Computed values

Task: estimate the r2SCAN+rVV10 result for CsNa2TeCl (Cmcm).
Answer: cesium 5p occupation number per atom 6.0, Cs 5p-band center vs. VBM (occupied states) -8.01 eV, tellurium 5s occupation number per atom 1.8, Te 5s-band center vs. VBM (occupied states) -9.12 eV, tellurium 5p occupation number per atom 5.3 and Te 5p-band center vs. VBM (occupied states) -0.57 eV

Task: estimate the r2SCAN result for tetragonal Ca2Pd4AuSn3 (P-4m2).
Answer: palladium 4d occupation number per atom 9.4, Pd 4d-band center vs. EF (occupied states) -3.24 eV, gold 5d occupation number per atom 9.7, Au 5d-band center vs. EF (occupied states) -4.61 eV, tin 5s occupation number per atom 1.5 and Sn 5s-band center vs. EF (occupied states) -7.68 eV

Q: What does r2SCAN+rVV10 give for monoclinic C3H5Cl3MnN2 (C2/c)?
A: The manganese 3d occupation number per atom is 5.2, the Mn 3d-band center vs. VBM (occupied states) is -2.05 eV, the carbon 2p occupation number per atom is 2.8, the C 2p-band center vs. VBM (occupied states) is -6.11 eV, the nitrogen 2p occupation number per atom is 3.3 and the N 2p-band center vs. VBM (occupied states) is -7.81 eV.

Q: What does r2SCAN+U give for orthorhombic La2CrSbO7 (Imma)?
A: The antimony 5s occupation number per atom is 0.7, the Sb 5s-band center vs. VBM (occupied states) is -9.39 eV, the antimony 5p occupation number per atom is 1.1, the Sb 5p-band center vs. VBM (occupied states) is -6.09 eV, the oxygen 2p occupation number per atom is 4.9 and the O 2p-band center vs. VBM (occupied states) is -3.61 eV.

Q: What does r2SCAN give for orthorhombic CaSn4 (Cmcm)?
A: The tin 5s occupation number per atom is 1.6, the Sn 5s-band center vs. EF (occupied states) is -6.93 eV, the tin 5p occupation number per atom is 2.7 and the Sn 5p-band center vs. EF (occupied states) is -2.98 eV.

Task: estimate the r2SCAN result for orthorhombic LaPt4Zn (Cmmm).
Answer: lanthanum 5d occupation number per atom 2.1, La 5d-band center vs. EF (occupied states) -3.31 eV, lanthanum 4f occupation number per atom 0.2, La 4f-band center vs. EF (occupied states) -2.22 eV, platinum 5d occupation number per atom 9.0 and Pt 5d-band center vs. EF (occupied states) -3.11 eV

Q: What does r2SCAN+rVV10 give for LiBaUTe3 (Cmcm)?
A: The barium 5p occupation number per atom is 6.0, the Ba 5p-band center vs. EF (occupied states) is -14.34 eV, the uranium 6d occupation number per atom is 2.1, the uranium 5f occupation number per atom is 3.2, the U 5f-band center vs. EF (occupied states) is -0.36 eV and the tellurium 5s occupation number per atom is 1.7.

Q: What does r2SCAN give for YZn11Ge (C2/m)?
A: The germanium 4p occupation number per atom is 3.9 and the Ge 4p-band center vs. EF (occupied states) is -4.26 eV.

Task: estimate the r2SCAN+rVV10 result for tetragonal BaCoSn (P4/nmm).
Answer: barium 5p occupation number per atom 6.0, Ba 5p-band center vs. EF (occupied states) -13.76 eV, cobalt 3d occupation number per atom 7.8, Co 3d-band center vs. EF (occupied states) -2.25 eV, tin 5s occupation number per atom 1.6 and Sn 5s-band center vs. EF (occupied states) -7.37 eV

Task: estimate the r2SCAN result for tetragonal LaPt2Si3 (I4/mmm).
Answer: silicon 3p occupation number per atom 2.8 and Si 3p-band center vs. EF (occupied states) -3.85 eV

Q: What does r2SCAN give for Ni2FeTe2 (P21/m)?
A: The nickel 3d occupation number per atom is 8.9, the Ni 3d-band center vs. EF (occupied states) is -1.93 eV, the iron 3d occupation number per atom is 6.7, the Fe 3d-band center vs. EF (occupied states) is -3.11 eV, the tellurium 5s occupation number per atom is 1.8 and the Te 5s-band center vs. EF (occupied states) is -12.43 eV.

Task: estimate the r2SCAN result for tetragonal Ca2Ni3PdSn4 (P-4m2).
Answer: nickel 3d occupation number per atom 9.0, Ni 3d-band center vs. EF (occupied states) -1.74 eV, palladium 4d occupation number per atom 9.4, Pd 4d-band center vs. EF (occupied states) -3.45 eV, tin 5s occupation number per atom 1.5 and Sn 5s-band center vs. EF (occupied states) -7.68 eV

Task: estimate the r2SCAN result for hexagonal Ca2La3Ge3 (P63/mcm).
Answer: germanium 4p occupation number per atom 3.4 and Ge 4p-band center vs. EF (occupied states) -1.46 eV

Q: What does r2SCAN give for monoclinic La4IrGe2 (C2/m)?
A: The germanium 4s occupation number per atom is 1.4, the Ge 4s-band center vs. EF (occupied states) is -8.04 eV, the germanium 4p occupation number per atom is 2.9 and the Ge 4p-band center vs. EF (occupied states) is -1.91 eV.

Q: What does r2SCAN+rVV10 give for cubic K4CaU3S12 (Im-3m)?
A: The potassium 3p occupation number per atom is 6.0, the K 3p-band center vs. VBM (occupied states) is -13.35 eV, the uranium 6d occupation number per atom is 3.0, the uranium 5f occupation number per atom is 2.8, the U 5f-band center vs. VBM (occupied states) is -1.68 eV and the sulfur 3p occupation number per atom is 4.5.

Q: What does r2SCAN+rVV10 give for VO2F (Pnma)?
A: The vanadium 3d occupation number per atom is 2.8, the V 3d-band center vs. VBM (occupied states) is -3.33 eV, the oxygen 2p occupation number per atom is 4.7, the O 2p-band center vs. VBM (occupied states) is -2.23 eV, the fluorine 2p occupation number per atom is 5.4 and the F 2p-band center vs. VBM (occupied states) is -2.94 eV.

Q: What does r2SCAN give for monoclinic CsK3Zn2Sn2 (Pm)?
A: The cesium 5p occupation number per atom is 6.0, the Cs 5p-band center vs. VBM (occupied states) is -9.93 eV, the potassium 3p occupation number per atom is 6.0, the K 3p-band center vs. VBM (occupied states) is -15.36 eV, the zinc 3d occupation number per atom is 10 and the Zn 3d-band center vs. VBM (occupied states) is -7.11 eV.

Q: What does r2SCAN+rVV10 give for monoclinic RbBiSiTe4 (P21/m)?
A: The tellurium 5s occupation number per atom is 1.8, the Te 5s-band center vs. VBM (occupied states) is -10.61 eV, the tellurium 5p occupation number per atom is 4.5 and the Te 5p-band center vs. VBM (occupied states) is -2.06 eV.

Q: What does r2SCAN give for tetragonal La5Co2Ag (I4/mcm)?
A: The silver 4d occupation number per atom is 9.7 and the Ag 4d-band center vs. EF (occupied states) is -5.04 eV.

Task: estimate the r2SCAN result for La2Ga5Al (Amm2).
Answer: lanthanum 5d occupation number per atom 2.3, La 5d-band center vs. EF (occupied states) -2.10 eV, lanthanum 4f occupation number per atom 0.1, La 4f-band center vs. EF (occupied states) -1.39 eV, gallium 4s occupation number per atom 1.1 and Ga 4s-band center vs. EF (occupied states) -5.85 eV

Task: estimate the r2SCAN result for Eu2AgGa7 (P-4m2).
Answer: gallium 4s occupation number per atom 1.0, Ga 4s-band center vs. EF (occupied states) -6.81 eV, gallium 4p occupation number per atom 2.1 and Ga 4p-band center vs. EF (occupied states) -3.42 eV

Task: estimate the r2SCAN+rVV10 result for triclinic C20H20CdN2O8 (P-1).
Answer: carbon 2p occupation number per atom 2.6, C 2p-band center vs. VBM (occupied states) -5.56 eV, oxygen 2p occupation number per atom 4.7 and O 2p-band center vs. VBM (occupied states) -4.11 eV

Q: What does r2SCAN+rVV10 give for Y5RhTe4 (I4/mmm)?
A: The yttrium 4d occupation number per atom is 2.1, the Y 4d-band center vs. EF (occupied states) is -2.94 eV, the rhodium 4d occupation number per atom is 8.4, the Rh 4d-band center vs. EF (occupied states) is -2.70 eV, the tellurium 5s occupation number per atom is 1.6 and the Te 5s-band center vs. EF (occupied states) is -12.49 eV.

Q: What does r2SCAN give for monoclinic Fe2Co5 (C2/m)?
A: The iron 3d occupation number per atom is 6.7, the Fe 3d-band center vs. EF (occupied states) is -3.36 eV, the cobalt 3d occupation number per atom is 7.7 and the Co 3d-band center vs. EF (occupied states) is -3.13 eV.